Computed values

Q: What does ωB97M-V//ωB97X-D3(BJ) give for gaseous Si(NHtBu) (name: (tert-butylamido)silicon)?
A: The Si 3p character of the orbital vacated on vertical ionization is 93 % and the r.m.s. radius of the orbital that loses an electron on vertical ionisation is 1.8 Å.

Q: What does ωB97M-V//ωB97X-D3(BJ) give for gaseous Si(SiMe3)F3 (name: trifluoro(trimethylsilyl)silane)?
A: The Si 3p character of the orbital vacated on vertical ionization is 38 %, the C 2p character of the orbital vacated on vertical ionization is 17 %, the F 2p character of the orbital vacated on vertical ionization is 16 %, the Si 3s character of the orbital vacated on vertical ionization is 13 %, the H 1s character of the orbital vacated on vertical ionization is 9 % and the proportion of the orbital vacated on vertical ionisation lying outside the occupied shells of the free atoms is 5 %.

Task: estimate the ωB97M-V//ωB97X-D3(BJ) result for gaseous SiMe2(iBu) (name: isobutyldimethylsilicon).
Answer: Si 3p character of the orbital vacated on vertical ionization 64 %, Si 3s character of the orbital vacated on vertical ionization 11 %, H 1s character of the orbital vacated on vertical ionization 11 %, C 2p character of the orbital vacated on vertical ionization 9 % and r.m.s. radius of the orbital that loses an electron on vertical ionisation 1.8 Å

Task: estimate the ωB97M-V//ωB97X-D3(BJ) result for gaseous SiCl2(OtBu) (name: (tert-butoxo)dichlorosilicon).
Answer: Si 3p character of the orbital vacated on vertical ionization 30 %, Si 3s character of the orbital vacated on vertical ionization 26 %, Cl 3p character of the orbital vacated on vertical ionization 24 %, O 2p character of the orbital vacated on vertical ionization 11 %, proportion of the orbital vacated on vertical ionisation lying outside the occupied shells of the free atoms 6 % and r.m.s. radius of the orbital that loses an electron on vertical ionisation 1.8 Å

Task: estimate the ωB97M-V//ωB97X-D3(BJ) result for gaseous SiF(NH2)2 (name: diamidofluorosilicon).
Answer: Si 3p character of the orbital vacated on vertical ionization 35 %, Si 3s character of the orbital vacated on vertical ionization 26 %, N 2p character of the orbital vacated on vertical ionization 20 %, F 2p character of the orbital vacated on vertical ionization 6 %, proportion of the orbital vacated on vertical ionisation lying outside the occupied shells of the free atoms 6 % and r.m.s. radius of the orbital that loses an electron on vertical ionisation 1.6 Å

Q: What does ωB97M-V//ωB97X-D3(BJ) give for gaseous Si(nPr)Cl (name: chloro(propyl)silicon)?
A: The Si 3p character of the orbital vacated on vertical ionization is 38 %, the Si 3s character of the orbital vacated on vertical ionization is 22 %, the C 2p character of the orbital vacated on vertical ionization is 20 %, the Cl 3p character of the orbital vacated on vertical ionization is 12 % and the r.m.s. radius of the orbital that loses an electron on vertical ionisation is 1.9 Å.

Q: What does ωB97M-V//ωB97X-D3(BJ) give for gaseous SiMe(NH2)2 (name: diamido(methyl)silicon)?
A: The Si 3p character of the orbital vacated on vertical ionization is 43 %, the N 2p character of the orbital vacated on vertical ionization is 20 %, the Si 3s character of the orbital vacated on vertical ionization is 17 %, the H 1s character of the orbital vacated on vertical ionization is 6 %, the C 2p character of the orbital vacated on vertical ionization is 5 % and the proportion of the orbital vacated on vertical ionisation lying outside the occupied shells of the free atoms is 6 %.

Q: What does ωB97M-V//ωB97X-D3(BJ) give for gaseous SiHF (name: fluorosilylene)?
A: The Si 3p character of the orbital vacated on vertical ionization is 43 %, the Si 3s character of the orbital vacated on vertical ionization is 26 %, the H 1s character of the orbital vacated on vertical ionization is 19 %, the F 2p character of the orbital vacated on vertical ionization is 8 % and the r.m.s. radius of the orbital that loses an electron on vertical ionisation is 1.6 Å.

Q: What does ωB97M-V//ωB97X-D3(BJ) give for gaseous SiCl2I (name: dichloroiodosilyl radical)?
A: The Si 3p character of the orbital vacated on vertical ionization is 30 %, the Si 3s character of the orbital vacated on vertical ionization is 22 %, the Cl 3p character of the orbital vacated on vertical ionization is 22 %, the I 5p character of the orbital vacated on vertical ionization is 21 %, the proportion of the orbital vacated on vertical ionisation lying outside the occupied shells of the free atoms is 4 % and the r.m.s. radius of the orbital that loses an electron on vertical ionisation is 2.0 Å.

Task: estimate the ωB97M-V//ωB97X-D3(BJ) result for gaseous SiCl2(SH) (name: dichloro(sulfanyl)silicon).
Answer: Si 3p character of the orbital vacated on vertical ionization 31 %, Si 3s character of the orbital vacated on vertical ionization 23 %, Cl 3p character of the orbital vacated on vertical ionization 22 %, S 3p character of the orbital vacated on vertical ionization 19 %, proportion of the orbital vacated on vertical ionisation lying outside the occupied shells of the free atoms 5 % and r.m.s. radius of the orbital that loses an electron on vertical ionisation 1.9 Å